Q: What does r2SCAN + transition-state theory give for interstitial H in amorphous InGaZnO4 of low density (5.53 g/cm³) (168-atom sample no. 2) (remark: a learned potential made the glass; the activation energy is too high, to judge by measurements)?
A: The log10 of the defect diffusion coefficient in cm²/s for charge state +1 at 100 °C is -19.1, the log10 of the defect diffusion coefficient in cm²/s for charge state +1 at 200 °C is -15.5, the log10 of the defect diffusion coefficient in cm²/s for charge state +1 at 300 °C is -13.1 and the log10 of the defect diffusion coefficient in cm²/s for charge state +1 at 400 °C is -11.5.